First-principles data

We ran r²SCAN+rVV10 with HSE06 band edges on Pm-3m Cu3Au(100) on P4/mmm Ca3BN3(110) (remark: this method failed a lab check: a barrier's change between two metals on one substrate) and found that its n-type Schottky barrier is 0.46 eV and its p-type Schottky barrier is 0.83 eV.
We ran r²SCAN+rVV10 on dititanium nitride (111) with a lanthanum(001) overlayer and found that its W_sep is 1.96 J/m2, its adhesion energy Wad (capped at twice the metal's surface energy) is 1.68 J/m2, its equilibrium contact angle is 0 ° and its vertical distance across the interface is 2.46 angstrom.
We ran r2SCAN on crystalline Hf3WC4 on amorphous HfO2 (remark: a learned potential made the glass; this method failed its lab check) and found that its gate electrode EWF is 4.090 eV.
We ran r²SCAN with HSE06 band edges on the ZrGa/germanium(100) interface (remark: this method failed its lab check) and found that its n-type Schottky barrier is 0.24 eV and its p-type Schottky barrier is 0.41 eV.
When HfGe2 on Cd2SeTe(001) is calculated with r2SCAN, the interface energy is -0.28 J/m2.
We ran r²SCAN+rVV10 with HSE06 band edges on hexagonal molybdenum ditelluride (0001) covered by pentatitanium trisilicide (0001) (remark: this method failed a lab check: a barrier's change between two metals on one substrate) and found that its n-type Schottky barrier is 0.53 eV and its p-type Schottky barrier is 0.68 eV.
When the ZrPd3/AlGaN2(0001) interface is calculated with r2SCAN, the interface energy is 1.52 J/m2.
When Cu(111) on BaF2(111) (fluorite structure) is calculated with r²SCAN+rVV10 (remark: this method failed a lab check: a work of adhesion's change between two substrates), the W_sep is 0.47 J/m2, the adhesion energy Wad (capped at twice the metal's surface energy) is 0.47 J/m2 and the equilibrium contact angle is 138 °.
We ran r²SCAN+rVV10 on lanthanum oxychloride (001)/ruthenium aluminide (100) (remark: this method missed its lab check) and found that its out-of-plane static dielectric constant of the film material (bulk value) is 10.5 and its ion-clamped dielectric constant of the film's bulk crystal perpendicular to the film plane is 3.95.
When a film of a-Mg0.9Ge0.1O0.67N0.29 on silicon is calculated with r2SCAN (remark: a learned potential made the glass; this method failed its lab check), the density ρ of the insulating film is 3.071 g/cc and the optical dielectric constant of the insulator is 3.488.
When the NbPt2/AlGaSb2(001) interface is calculated with r²SCAN with HSE06 band edges (remark: this method failed its lab check), the n-type Schottky barrier is 0.54 eV and the p-type Schottky barrier is 0.31 eV.
When a lead fluoride (111)/thorium oxytelluride (001) stack is calculated with r²SCAN+rVV10 with HSE06 band edges, the valence band offset of PbF2 with respect to ThOTe is -3.11 eV.